Simulation summary

According to DFT-PBEsol, RuCu in Pm-3m has a formation energy of 0.5 eV per atom.
According to DFT (LDA), WRhCd$_{2}$ in Fm-3m (remark: doubtful: it includes the strain energy of another functional's geometry) has a formation energy of 0.7 eV per atom.
According to DFT-PBE, ditantalum pentoxide in Pmmn (remark: doubtful: it includes the strain energy of another functional's geometry) has a formation energy of -2.8 eV per atom. When Ta2O5 (phase not stated) is measured, the formation enthalpy is -2100 kJ/mol, or -3.1 eV/atom (298 K).
At the DFT-PBEsol level, Fe$_{3}$Co$_{3}$Zn$_{2}$C$_{2}$ in P4mm shows a formation energy of -0.1 eV per atom.
According to PET-OMat-S (machine-learned potential), CaTi$_{2}$S$_{4}$ in Fd-3m has a formation energy of -1.4 eV per atom.
At the DFT-PBEsol level, LuFe2B2C in I4/mmm shows a formation energy of -0.4 eV per atom.
At the DFT-PBEsol level, ordered Ta$_{1.5}$Nb$_{1.5}$CP$_{2}$ in P-3m1 shows a formation energy of -0.5 eV per atom.
According to PW91, BiScAl2O6 in P21/c (remark: doubtful: it includes the strain energy of another functional's geometry) has a formation energy of -2.6 eV per atom.
At the PET-OMat-S (machine-learned potential) level, Sc$_{2}$BN$_{3}$ in P6$_{3}$mc shows a formation energy of -1.0 eV per atom.
According to DFT (r2SCAN), lead nickel tungstate in Fm-3m has a formation energy of -1.7 eV per atom.
At the DFT-PBE level, La2Ag4LiMg in P4/mmm shows a formation energy of -0.2 eV per atom.
According to MACE-MPA-0 (machine-learned potential), CaZn$_{2}$ in P6/mmm has a formation energy of -0.3 eV per atom. Experimentally, CaZn2 (Imma) has a formation enthalpy of -22.5 kcal/mol, or -0.325 eV/atom (298 K).
According to PET-OMat-S (machine-learned potential), WMo7 in P2/m has a formation energy of 0.0 eV per atom.
According to r2SCAN+rVV10, LaVSe4 in P-6m2 has a formation energy of -1.0 eV per atom.
According to DFT-PBE, ZrMn6Si6 in P6/mmm has a formation energy of -0.5 eV per atom.
According to revTPSS, ZrTe in F-43m has a formation energy of 0.0 eV per atom.